Computed values

Q: What does r2SCAN + transition-state theory give for interstitial H in amorphous In-Ga-Zn oxide (In:Ga:Zn = 2:3:1) (174-atom sample no. 2) (remark: a learned potential made the glass; not checked against measurements)?
A: The ratio of proton to deuteron diffusivity at 100 °C is 1.8, the ratio of proton to deuteron diffusivity at 200 °C is 1.5, the ratio of proton to deuteron diffusivity at 300 °C is 1.4 and the ratio of proton to deuteron diffusivity at 400 °C is 1.3.

Q: What does r2SCAN+rVV10 give for the band of the O-H stretch of weakly hydrogen-bonded OH bonded to Si (one mode per cell) at the reacting site before the step O-H* + Hf(MeCp)2Me(OMe) → O-Hf(MeCp)2(OMe)* + CH4 on α-cristobalite SiO2(101) with 4.9 single silanols per nm² (1.6 nm² cell) (remark: such values missed their lab check in r2SCAN+rVV10)?
A: The vibrational frequency in the harmonic approximation is 3697 cm-1 and the ω_harm (D in place of H) is 2693 cm-1.

Q: What does PBEsol on rescaled r2SCAN geometries give for a freestanding 1.78-nm-thick (101)-oriented thin film of tungsten silicide (I4/mmm) (18 atomic planes, Si termination top and bottom, bulk-truncated d12(Si–W) = 0.99 Å, 300 K, I ∥ [11̄1̄]) (remark: not checked against measurements)?
A: The ballistic conductance per width G/W at -0.2 eV relative to the Fermi level is 8.87 G₀/nm, the ballistic conductance per width G/W at -0.1 eV relative to the Fermi level is 8.41 G₀/nm, the ballistic conductance per width G/W at +0.1 eV relative to the Fermi level is 6.48 G₀/nm and the ballistic conductance per width G/W at +0.2 eV relative to the Fermi level is 4.99 G₀/nm.

Q: What does HSE06//r2SCAN+rVV10 give for the removal of one surface atom as SiI(g) on Si(111), with one H on each top Si atom, after replacing 0.9 H per nm² by I (1.15 nm² cell) (remark: not checked against measurements; an upper bound)?
A: The energy required for removal at the least strongly held site found, any ligands being taken from the surface is 6.31 eV.

Task: estimate the PBEsol on HSE06 geometries result for interstitial W in monoclinic HfO2 (P21/c) (charge -3, spin 1/2, about C1 symmetry, nucleus: Hf with 7 O at 2.05 to 2.24 Å, 4.4 Å from the atom with the most spin) (remark: this charge is never the stable one).
Answer: Voronoi spin population of the atom 0.010 electrons

Task: estimate the rev-vdW-DF2 result for CH₃O adsorbed on Al/Sc-terminated Al₃Sc(111) (supercell area of 1.16 nm²) (remark: the surface itself rearranges; at best metastable in rev-vdW-DF2; may be far too high, as forms that rebuild the surface were set aside).
Answer: work function Φ at 12.1 nm⁻² 2.24 eV and average Bader charge per adsorbate at a coverage of 12.1 nm⁻² -0.88 e

Task: estimate the r2SCAN+rVV10 result for Co adatom on a free-standing 1H-MoSe₂ monolayer with two neighbouring V_Se2 column vacancies, top and bottom Se missing in each (remark: not checked against measurements; assumes that the spin changes freely; leaving the opening costs more).
Answer: activation energy for penetration of the sheet from the site where it lands 1.66 eV and energy barrier for passing through the monolayer from its lowest-energy site 1.72 eV

Q: What does RPBE ΔSCF on r2SCAN+rVV10 geometries give for a C atom (bonded to 3 H and N; one of 10 alike) of gaseous pentakis(dimethylamido)tantalum (Ta(NMe2)5) (isolated molecule) (remark: its lab check passed, but lacked some of these elements)?
A: The binding energy Eb of the carbon 1s level with respect to the vacuum level on a scale anchored to one measured peak is 290.56 eV and the ΔEB(C 1s) relative to C bound to 4 H in CH₄(g) is -0.28 eV.

Task: estimate the ωB97M-V/SMD//B3LYP-D4 result for the aqueous oxidation of the Si-P bond of SiH2(OH)-PH2 (a cluster model of phosphorus-doped silicon) by H2O2 (1 M etchant, +3 explicit H2O, multi-step oxidation) (remark: this method missed its lab check; leaves out a competing branch in which the oxidant splits).
Answer: gas-phase electronic energy component of the Gibbs free energy of activation at 25 °C -4.7 kJ mol⁻¹, continuum solvation contribution to the Gibbs energy of activation at 25 °C 55.3 kJ mol⁻¹, ZPE correction to the activation free energy at 25 °C 3.8 kJ mol⁻¹, thermal enthalpy correction to ΔG‡ (excluding ZPE) at 25 °C -2.0 kJ mol⁻¹ and entropy correction (-TΔS) to the Gibbs activation energy at 25 °C 53.8 kJ mol⁻¹

Task: estimate the TASK result for a regular Si-Si bond with added NH near the interface of nitrided SiO2 on Si(001) (1.2 Å on the silicon side of interface no. 1) (remark: one site in one model; a metastable level in HSE06; a lower structure may be missing; the same calculation in HSE06 missed its lab check).
Answer: -1/-2 trap level above the silicon valence band edge 0.77 eV

Task: estimate the PBE0-D3(BJ) on r2SCAN+rVV10 geometries result for the reaction Si-C + H2 → Si-H + H-C of one molecule with one Si-C bond in a-SiCN:H with 39 at.% H (modeled as Si₃₆N₂₂C₂₈H₅₄) (for a single 1.89 Å bond selected for a low-lying final state, target Si attached to 1 H, 1 N and 2 C, leaving C to 1 H and 3 Si at 90°, 110° and 146° to the bond) (remark: the same calculation in r2SCAN+rVV10 missed its lab check on reaction energies; the glass is a bond-switching model).
Answer: energy change on reaction, starting from the free gas and the gas-free glass (negative when favoured) -1.18 eV

Q: What does r2SCAN on r2SCAN+rVV10 geometries give for a C atom (bonded to 2 H and 2 C; one of 2 alike) of intact adsorbed (benzene)(1,3-cyclohexadiene)ruthenium on Mo(110) surface with a 1/2 ML (2×1) oxygen overlayer in threefold sites (adsorption density 0.89 nm⁻²) (remark: partly dissociated, with a bond stretched by over 18%; at best metastable, as a reacted form is lower; the hole is probably overscreened in this small cell; a charge-transfer final state, so the main line may lie higher)?
A: The Q_Bader of C (final state, incl. core-hole charge) is -1.04 e and the adsorbate's uptake of Bader electrons in response to core ionisation (overstates the charge transfer) is 0.69.

Q: What does harmonic transition-state theory on RPBE//rev-vdW-DF2 give for the reaction SiH3Cl* → SiH2Cl* + H* on Cu(111)?
A: The log10 of the site-normalized backward rate constant in s⁻¹ at unit coverages, 300 °C is 9.0 and the common logarithm of the reaction probability per molecule striking the surface from the gas at 300 °C is -6.9.

Q: What does DFT (PBEsol) give for HfO₂ (polar orthorhombic, No. 29) doped with Gd and Ta on 6.25% and 6.25% of the cation sites respectively (σ = 0, Hf₂₈Gd₂Ta₂O₆₄ SQS (one configuration), homogeneous P reversal through P4_2/nmc) (remark: the same calculation in r2SCAN+rVV10 missed its lab check; real films switch at far lower fields)?
A: The forward-switching intrinsic Ec, from the steepest gradient of the energy–polarization path is 15.5 MV/cm and the intrinsic coercive field for backward switching, from the steepest slope of the energy path is 16.2 MV/cm.

Q: What does hybrid DFT (HSE06) give for P on Si's site next to a vacancy of Si in 4H-SiC (P63mc) (4H polytype, charge -2, spin 1/2, on the hexagonal site of Si and the quasi-cubic site of Si, about C1 symmetry, nucleus: Si with 4 C at 1.83 to 1.90 Å, 1.83 Å from the atom with the most spin) (remark: the isotropic part lacks core polarization)?
A: The weakest principal silicon-29 hyperfine coupling is 32.0 MHz, the median-magnitude eigenvalue of A(²⁹Si) is 32.5 MHz and the largest-magnitude principal value of the ²⁹Si hyperfine tensor is 34.8 MHz.

Q: What does r2SCAN+rVV10//rev-vdW-DF2 give for the elementary step CHCHC* + * → CHC* + CH* on Ru(0001) (remark: not checked against measurements)?
A: The energy of reaction with all species adsorbed separately is -0.38 eV.